1. α-cristobalite SiO2(101) with 4.9 single silanols per nm², reaction O-Sb(OEt)2* + H2S → O-Sb(OEt)(SH)* + EtOH (co-reactant's ligand exchange; following O-H* + Sb(OEt)3 → O-Sb(OEt)2* + EtOH; the grafted Sb is bonded to one O of the surface), 1.63 nm² cell: HSE06-D3(BJ)//r2SCAN+rVV10 (remark: r2SCAN+rVV10 missed its lab check on barriers) activation barrier (from the adsorbed state) 0.43 eV, transition-state energy (relative to the separated reactants) -0.04 eV, reverse barrier (from the adsorbed products) 0.08 eV, overall barrier (largest rise from any state to a later one, desorption included) 0.43 eV
2. (2×1) Si(100) with one fluorine atom chemisorbed on each atom of the surface dimers, etch step (*Si)2SiF2 + Cl2(g) → (*Si)SiClF2 + *SiCl (Cl2 breaking the Si-Si back bond; once the site has reacted with 1 F2), 1.18 nm² cell: HSE06-D3(BJ)//r2SCAN+rVV10 with a ωB97M-V cluster correction (remark: r2SCAN+rVV10 missed its lab check on barriers; a lower path may exist; for an etchant aimed at that atom, though a free one may go elsewhere) activation barrier (from the adsorbed state) 1.31 eV, transition-state energy (relative to the separated reactants) 1.09 eV, overall barrier (largest rise from any state to a later one) 1.31 eV